With r2SCAN+rVV10//rev-vdW-DF2, we obtain for the reaction cyclo[CCCHCHCHCH]* + O* → cyclo[CCCCHCHCH]* + OH* on Mo(321) (remark: the same calculation in rev-vdW-DF2 missed its lab check; the barrier may be too low, as DFT didn't follow the whole path) an E_act vs. separately adsorbed reactants of 1.65 eV.

With optB88-vdW//rev-vdW-DF2, we obtain for the reaction CH3C(C)CC(CH)CH2* + O* → CH2C(C)CC(CH)CH2* + OH* on Ru(10-15) (remark: the same calculation in rev-vdW-DF2 missed its lab check) an E_act vs. separately adsorbed reactants of 1.24 eV.

With rev-vdW-DF2, we obtain for the reaction CH2C(O)CHCHCHC* + O* → CH2C(O)CCHCHC* + OH* on the Rh(211) surface (remark: this method missed its lab check) an E_act vs. separately adsorbed reactants of 1.12 eV.